First-principles data

hexagonal ZrTaAlC (space group P-6m2) by LAK (remark: doubtful: it includes the strain energy of another functional's geometry) => formation energy from the elements -0.7 eV per atom
Lu6Al2O (space group Fm-3m) by SevenNet-0 (machine-learned potential) => formation energy from the elements -0.8 eV per atom
tetragonal barium disulfide (space group I4/mcm) by LDA => formation energy from the elements -1.7 eV per atom
orthorhombic NiPd2O4 (space group Cmmm) by r2SCAN+rVV10 => formation energy from the elements -0.5 eV per atom
orthorhombic Hg3STe2 (space group Imm2) by r²SCAN => formation energy from the elements -0.2 eV per atom
rhombohedral SrCaBiI (space group R3m) by PBEsol => formation energy from the elements -1.3 eV per atom
tetragonal MgMnPd4Au2N2 (space group I4/mmm) by HSE06 (remark: not the ground state) => formation energy from the elements -0.2 eV per atom
LuScB2O6 (space group R-3) by r2SCAN+D3(BJ)-ATM (remark: doubtful: it includes the strain energy of another functional's geometry) => formation energy from the elements -3.3 eV per atom
tetragonal V3B2 (space group P4/mbm) by PBEsol => formation energy from the elements -0.8 eV per atom; vs experiment: formation enthalpy = -303.76 kJ/mol, or -0.62965 eV/atom (298 K)
rhombohedral ZnCd4S2Se3 (space group R3m) by MS-PBEl => formation energy from the elements -0.6 eV per atom
monoclinic SnPbMg2SeTe3 (space group Pm) by r²SCAN => formation energy from the elements -0.7 eV per atom
tetragonal silver aluminium diselenide (space group P-4m2) by MACE-MPA-0 (machine-learned potential) => formation energy from the elements -0.6 eV per atom
tetragonal TaGeSi (space group P4/mmm) by LAK => formation energy from the elements -0.1 eV per atom
TiPtNiAl (space group F-43m) by RPA@r2SCAN => formation energy from the elements -0.8 eV per atom
tetragonal Sr4CoCuAg2N2 (space group I4/mmm) by SevenNet-l3i5 (machine-learned potential) => formation energy from the elements -0.3 eV per atom
K2PbZnF6 (space group Fm-3m) by PET-MAD-S 1.6+D3(BJ) (machine-learned potential) => formation energy from the elements -2.8 eV per atom